We ran HSE on Lu2In3Ga3N8 [No. 156] and found that its calculated density is 7.396 g cm⁻³, its avg. NN distance r_NN is 2.049 Å, its lattice parameter a is 3.440 Å, its lattice constant c is 22.25 Å and its mean bond length between the Lu site and its 4 nearest neighbours is 2.158 Å. When RbIrF6 (rubidium hexafluoroiridate(V)) [No. 166] is calculated with Hartree-Fock, the largest on-site spin moment is 1.384 Bohr magnetons. We ran r2SCAN+rVV10 on AlNi2Cu3 [No. 191] and found that its average DOS within approximately ±0.2 eV of the Fermi level is 0.462 states/eV per atom. When Na8SeO3 [No. 221] is calculated with r²SCAN, the calculated density is 2.591 g cm⁻³, the avg. NN distance r_NN is 2.497 Å, the lattice parameter a is 5.841 Å, the average bond length from Se to its 8 closest atoms is 2.693 Å and the average bond length from O to its 8 closest atoms is 2.479 Å. We ran r2SCAN+D3(BJ) on Ga2SeS [P3m1] (+1% uniaxial strain along [1-100]) and found that its lowest zone-center optical phonon frequency (negative if imaginary) is 19.81 cm⁻¹. When CuAl2-type Ta2Ni (-1.5% biaxial strain in the (001) plane) is calculated with HSE (remark: without LO-TO splitting), the top zone-centre optical mode is 346 cm⁻¹. We ran r²SCAN on Ni2Ga2Al [P-3m1] (+1% biaxial strain in the (0001) plane) and found that its lowest zone-center optical phonon frequency (negative if imaginary) is 145.6 cm⁻¹. When CdZn3Se3Te [No. 8] (+3% uniaxial strain along [001]) is calculated with MACE-MPA-0 (machine-learned potential), the strain-induced change in total energy is 3.755 meV per atom and the longitudinal stress in uniaxial tension (+) or compression (−) is 1.529 GPa. When SbTeI (antimony telluride iodide) [No. 156] is calculated with r2SCAN+D3(BJ), the lattice parameter a is 4.264 Å, the lattice constant c is 6.937 Å, the calculated density is 5.720 g cm⁻³, the avg. NN distance r_NN is 3.054 Å and the average bond length from Sb to its 6 closest atoms is 3.096 Å. Experiment gives SbTeI (Pnma) a density of 5.96 g/cm³ (298 K, X-ray). We ran GGA-PBEsol on Nb3Ru6MnFe2 [No. 71] and found that its net magnetization is 1.09 μB per atom. When BaAl2Sn2 [No. 139] is calculated with GGA-PBEsol, the ΔH_f is -0.33 eV/atom. When CuO (copper monoxide) [No. 131] (+2.4% uniaxial strain along [001], other dimensions held) is calculated with HSE, the calculated band-gap energy is 0.00 eV. When In6LuScO2 [No. 225] is calculated with HSEsol, the average DOS within approximately ±0.2 eV of the Fermi level is 0.610 states/eV per atom. When blue gold (AuIn2) (+1% biaxial strain in the (110) plane) is calculated with r²SCAN, the lowest zone-center optical phonon frequency (negative if imaginary) is 109.8 cm⁻¹. When Tl5P3S3 [Pmm2] is calculated with PET-OMat-S (machine-learned potential), the Voigt–Reuss–Hill shear modulus is 12.70 GPa, the VRH-averaged elastic modulus E is 32.82 GPa, the ω_max(Γ) of the simulation cell is 301.6 cm⁻¹, the polycrystalline Poisson's ratio ν (Hill average) is 0.292, the longitudinal sound speed in the polycrystalline material is 2.661 km s⁻¹ and the transverse wave speed c_T in a polycrystalline solid is 1.441 km s⁻¹. When Sr4PbTeSe4 [I4/m] is calculated with rev-vdW-DF2, the calculated band-gap energy is 1.88 eV.